Simulation summary

| Formula | Symmetry | Case | Functional | Remark | Electron band mass [m₀] |
|---|---|---|---|---|---|
| PbCdSSe | R3m | - | DFT-PBEsol | - | 0.60 |
| Ga₄SeS₃ | C2/m | C2/m ordering, 50% unlike pairs | r2SCAN+D3(BJ) | doubtful | 0.33 |
| Hg₄Mg₂Se₄TeS | Cm | - | M06-SX | - | 0.10 |
| BaLiSbICl₅ | P1 | - | TASK | - | 0.99 |
| Na2YAsO4 | P2/m | - | DFT-r2SCAN | - | 0.47 |
| delafossite CuInO2 | R-3m | - | DFT-HSE06 | - | 0.46 |
| C6Cl2N4S2 | P21/c | at 6 GPa | r2SCAN+D3(BJ)-ATM | - | 1.21 |
| B₂Al₅P₇ | R3m | external pressure of 4 GPa | DFT-r2SCAN | - | 0.39 |
| NaO₂Cl | C2/c | - | DFT-r2SCAN | - | 0.94 |
| BiCdAsO₅ | P1̄ | -1.5% biaxial strain parallel to (001) | DFT-r2SCAN | - | 0.96 |
| Sr2AlNbO6 | Fm-3m | +3% biaxial strain in the (001) plane, other dimensions held | AM05 | - | 0.94 |
| C2HgN2Se2 | P21/c | -2% uniaxial strain along [010] | r2SCAN+D3(BJ) | - | 1.03 |
| Cd₃Mg₂S₄Se | I4̄m2 | - | DFT-PBEsol | - | 0.17 |
| BiS2 | C2/m | - | r2SCAN+rVV10 | - | 0.43 |
| Al₂InP₂Sb | Cm | - | DFT-PBEsol | doubtful | 0.35 |
| MgPb₃S₄ | P4/mmm | +2% biaxial strain parallel to (001) | SCAN | - | 0.18 |